{"compound": "BaCa5Ga2O2", "space_group": "I4/mmm, #139", "method": "r²SCAN+D4", "remark": "doubtful: the cell and its end members may not have kept one structure", "Ca3GaO–Ba3GaO mixing energy (Pm-3m endmembers as reference) [meV atom⁻¹]": 36.00}